Simulation summary

Calculations on an uncharged 180° domain wall in an NbOI2-type monolayer of NbOClBr (Cl and Br on alternate bridges, with the metals paired across Cl) (started within a pair of chains, two walls per 2 cells) with GGA-PBEsol (remark: not checked against measurements; the wall may be at a saddle, and functionals differ widely) yield a domain wall energy (negative if stripe domains are favored) of 1.01 meV/Å and a peak polar displacement between the walls normalised to that of the uniformly polarised layer of 0.95.
Calculations on an uncharged 180° domain wall in an NbOI2-type monolayer of NbOClI (Cl above, I below) (started between two pairs of chains, two walls per 4 cells) with GGA-PBEsol (remark: not checked against measurements; the wall may be at a saddle, and functionals differ widely) yield a domain wall energy (negative if stripe domains are favored) of -0.03 meV/Å, a wall width (steepest-slope definition, between rows) of 4.2 Å and a peak polar displacement between the walls normalised to that of the uniformly polarised layer of 0.99.
With GGA-PBEsol, we obtain for SnS-type PbSnS2 monolayer with upper Sn–S and lower Pb–S sublayers, uncharged 180° domain wall (starting wall site a row with the metal on the upper side, wall density two per 10 cells) (remark: not checked against measurements; the walls overlap; the wall may be at a saddle, and functionals differ widely) a domain wall energy (negative if stripe domains are favored) of 3.11 meV/Å and a peak polar displacement between the walls normalised to that of the uniformly polarised layer of 0.73.
Calculations on an uncharged 180° domain wall in a CuInP2S6-type monolayer of CuAlP2S6 (started between two rows of mobile ions, two walls per 2 cells) with r2SCAN+rVV10 (remark: not checked against measurements; the wall may be at a saddle, and functionals differ widely) yield a domain wall energy (negative if stripe domains are favored) of -14.15 meV/Å and a peak polar displacement between the walls normalised to that of the uniformly polarised layer of 1.05.
With r2SCAN+rVV10, we obtain for an uncharged 180° domain wall in the NbOI2-prototype NbOCl2 monolayer (at +4% strain along the metal-oxygen chain axis with the other axis held, started within a pair of chains, two walls per 4 cells) (remark: not checked against measurements; the wall may be at a saddle, and functionals differ widely) a domain wall energy (negative if stripe domains are favored) of 2.40 meV/Å, a wall width (steepest-slope definition, between rows) of 3.0 Å and a peak polar displacement between the walls normalised to that of the uniformly polarised layer of 1.
With DFT-LDA, we obtain for an uncharged 180° domain wall in a CuInP2S6-type monolayer of CuInP2Se6 (at +2% biaxial strain, started between two rows of mobile ions, two walls per 2 cells) (remark: not checked against measurements; the wall may be at a saddle, and functionals differ widely) a domain wall energy (negative if stripe domains are favored) of 0.01 meV/Å and a peak polar displacement between the walls normalised to that of the uniformly polarised layer of 1.
With DFT-LDA, we obtain for an uncharged 180° domain wall in an SnS-type monolayer of Sn2STe (Sn and S above, Sn and Te below) (starting from a between-rows wall, a two-wall supercell 10 cells long) (remark: not checked against measurements; the wall may be at a saddle, and functionals differ widely) a domain wall energy (negative if stripe domains are favored) of 27.90 meV/Å, a wall width (steepest-slope definition, between rows) of 4.6 Å and a peak polar displacement between the walls normalised to that of the uniformly polarised layer of 0.99.
With GGA-PBEsol, we obtain for an uncharged 180° domain wall in an SnS-type monolayer of Ge2STe (Ge and S above, Ge and Te below) (starting wall site a row with the metal on the upper side, wall density two per 6 cells) (remark: not checked against measurements; the wall may be at a saddle, and functionals differ widely) a domain wall energy (negative if stripe domains are favored) of 55.87 meV/Å and a peak polar displacement between the walls normalised to that of the uniformly polarised layer of 0.96.